crystal	theory	remark	Δ_rE for separately adsorbed species [eV]
formation of HfI3* and HI* from HfI4* and H* on the silicon-terminated HfSi(210) surface (indexed with b < c < a)	rev-vdW-DF2	this method puts whole depositions too far uphill	1.35